DFT results

r2SCAN run on SrPtIn₄ [Cmcm], (112) face, outermost layer In, subsurface Pt finished: surface energy = 0.73 J/m²
r2SCAN run on 2H-YCuO₂ [P6₃/mmc], (101̄1) face, outermost layer a half-occupied layer of Y, subsurface O finished: surface energy = 1.17 J/m²
r2SCAN+rVV10 run on CsCl-type CsI [Pm-3m], (110) surface, ending in CsI over CsI finished: surface energy = 0.22 J/m²
r2SCAN+U run on GeVO₄ [I4₁md], (110) face, outermost layer 2 O, subsurface GeV finished: surface energy = 1.18 J/m²